{"formula": "CsZnInCl6", "sg": "P312", "xc": "HSE", "mean atomic volume [Å^3/atom]": 32.4}
{"formula": "LaAgOSe", "sg": "No. 129", "case": "(1 0 0) surface plane, 10.2 Å film", "xc": "LDA", "conduction band minimum below the vacuum level [eV]": 3.25}
{"formula": "HfZr9Ga6O2", "sg": "No. 1", "case": "far pair", "xc": "HSE", "electronic density of states near the Fermi level (within about 0.4 eV) [states/eV per atom]": 0.419}
{"formula": "W3GeSi5", "sg": "No. 107", "case": "(1 1 0) surface plane, 9.1 Å film", "xc": "HSE", "calculated bandgap energy [eV]": 0.00}